silicon (100)-(2×1) surface passivated with one OH and one H per dimer, OH groups in a line on one side of the dimer row, reaction O-H* + O-AlCl2* → (O)2AlCl* + HCl (later ligand exchange; following O-H* + AlCl3 → O-AlCl2* + HCl; the grafted Al is bonded to one O and one OH of the surface), 1.18 nm² supercell by transition-state theory on r²SCAN+rVV10 (remark: this method missed its lab check on barriers; the products lie above the transition state) -> log10 of the rate constant of crossing the barrier in s⁻¹ (100 °C) 0.0, log10 of the rate constant of crossing the barrier in s⁻¹ (200 °C) 2.7, log10 of the rate constant of crossing the barrier in s⁻¹ (300 °C) 4.5, log10 of the rate constant of crossing the barrier in s⁻¹ (400 °C) 5.8
otherwise unpassivated Si(001)-(2×1), reaction SiH2Cl* → SiH2* + Cl* (decomposition of an adsorbed fragment; the group's Cl moves to a surface Si atom that is three or more bonds from its site, and its Si atom bonds to a surface Si atom that is two bonds from its site) at the two atoms of one dimer (Ge-SiH2Cl and Ge-Cl), 2.36 nm² supercell by transition-state theory on rev-vdW-DF2//r²SCAN+rVV10 (remark: r2SCAN+rVV10 missed its lab check on barriers; a state with two lone dangling bonds may have a lower, spin-polarized form) -> log10 of the rate constant of crossing the barrier in s⁻¹ (400 °C) 7.9, log10 of the rate constant of crossing the barrier in s⁻¹ (600 °C) 8.8, log10 of the rate constant of crossing the barrier in s⁻¹ (800 °C) 9.3, log10 of the rate constant of crossing the barrier in s⁻¹ (1000 °C) 9.7
4H-SiC(000-1) with bilayer-height steps and H termination away from the reaction site, reaction SiCl2(g) → SiCl2* (addition to dangling bonds; the Si atom bridges the two sites) at an atom of a step's edge and the lower terrace's nearest (bare Si and bare C), 2.62 nm² supercell by transition-state theory on HSE06-D3(BJ)//r²SCAN+rVV10 (remark: r2SCAN+rVV10 missed its lab check on barriers; a barrierless path may exist) -> log10 of the rate constant of crossing the barrier in s⁻¹ (from the adsorbed state, 1100 °C) 12.5, log10 of the rate constant of crossing the barrier in s⁻¹ (from the adsorbed state, 1350 °C) 12.5, log10 of the rate constant of crossing the barrier in s⁻¹ (from the adsorbed state, 1600 °C) 12.5
amorphous SiO2 with 4.1 OH per nm², etch step (*O)3Si(OH) + HF(g) + NH3(g) → (*O)3SiF + H2O(g) + NH3(g) (HF replacing OH, with NH3 as the proton's relay), at a site where one Si atom starts bonded to O at 1.60, O at 1.63, O at 1.64, O at 1.64 Å, 1.45 nm² cell by transition-state theory on ωB97M-V//r²SCAN+rVV10 (remark: r2SCAN+rVV10 missed its lab check on barriers; a higher saddle may lie on the way; one patch of a glass that a learned potential made; one site of one small amorphous model; the products lie above the transition state; the surface is metastable, as it has a lower form) -> log10 of the rate constant of crossing the barrier in s⁻¹ (from the adsorbed state, 25 °C) -2.1, log10 of the rate constant of crossing the barrier in s⁻¹ (from the adsorbed state, 250 °C) 4.2, log10 of the rate constant of crossing the barrier in s⁻¹ (from the adsorbed state, 600 °C) 7.6